First-principles data

- Zn2MgS3 (Cmc21): AMSET without the carriers' screening of phonons (r2SCAN's bands fitted to HSE06's, with spin-orbit coupling) relative contribution of polar optical phonons to electron scattering in the pure crystal at room temperature 90 %, thermoelectric power factor (PF) anisotropy ratio, best/worst axis, with electron doping optimised for the best axis (AMSET, T = 300 K) 1.1, maximum n-type power factor along the best axis at room temperature (AMSET) 2.2 μW/(cm K²), electrical conductivity σ calculated with AMSET for 10¹⁹ cm⁻³ electron doping at room temperature 144 S/cm, AMSET carrier mobility at an n-type doping level of 10¹⁹ cm⁻³ and T = 300 K 90 cm²/Vs
- AlInAg2Se4 (I-4), temperature: 300: Boltzmann equation in PBEsol isotropic average of κph at room temperature from the Peierls-Boltzmann equation at the PBEsol level 0.88 W m⁻¹ K⁻¹, lattice thermal conductivity along the least conductive direction at room temperature (BTE, PBEsol) 0.81 W m⁻¹ K⁻¹, ratio of κph in the most conductive direction to that in the least conductive (300 K, Boltzmann equation, PBEsol) 1.13, phonon ⟨Γ/ω⟩ at room temperature (PBEsol, BTE) 5.25 %, ratio of off-diagonal to total phonon thermal conductivity at room temperature in a PBEsol BTE calculation 11.44 %
- InSn2Te3 (P-3m1), (10-12) surface: r2SCAN+rVV10 E_surf 0.36 J m-2
- LaWN3 (R3c), temperature: 300: Boltzmann equation in the hybrid HSE06 average lattice thermal conductivity at room temperature from the Boltzmann transport equation (HSE06) 7.37 W m⁻¹ K⁻¹, lattice thermal conductivity along the least conductive direction at room temperature (BTE, HSE06) 6.65 W m⁻¹ K⁻¹, highest-to-lowest directional ratio of lattice thermal conductivity κl at room temperature obtained by solving the BTE with HSE06 1.16, average phonon broadening relative to mode frequency at room temperature from the BTE with the HSE06 hybrid functional 1.94 %, off-diagonal share of the lattice thermal conductivity at room temperature in an HSE06 BTE calculation 6.97 %
- Bi2La3Te (C2/m): r2SCAN ΔEf -1.51 eV per atom
- Cs2PaF7 (C2/c): r2SCAN ΔEf -3.77 eV per atom
- AuZr2 (I4/mmm): r2SCAN modulus of rigidity 47 GPa, modulus of elasticity 126 GPa
- Cu2SiS3 (Cmc21): phonons at Γ and the response to a field (r2SCAN) total (electronic + ionic) dielectric constant passed to AMSET 9.6, effective polar phonon energy 50 meV
- (100) Pd13Fe3 surface (Amm2): r2SCAN E_surf 1.76 J m-2
- Ta8InC4 (C2/m): r2SCAN theoretical band gap Eg 0.00 eV
- InCu4Sc (F-43m): r2SCAN net magnetic moment μ 0.00 Bohr magnetons per atom
- LaTb4S6 (Cmcm): r2SCAN (remark: 4f moments left out) net magnetic moment μ 0.00 Bohr magnetons per atom
- ZnY2BaO5 (Pnma): BSE on r2SCAN O K-edge linear dichroism 0.85 Mb, energy of the first O K-edge peak below the conduction band minimum (BSE) 0.7 eV
- VY3O6 (R-3): r2SCAN with independent particles and HSE06's gap, where absorption reaches 1 per μm (remark: by direct transitions alone, 0.03 eV above the indirect gap) E(α = 1 μm⁻¹) 3.12 eV
- TiZrC (Imma), spin-orbit: if heavy: r2SCAN r2SCAN square-wire resistivity ρ (w = 8 nm, T = 300 K, any SOC correction included) 58.1 μΩ cm
- Al2TeSe4 (I4/m): r2SCAN's bands fitted to HSE06's (with spin-orbit coupling) HSE06+SOC band gap of the bands used 2.09 eV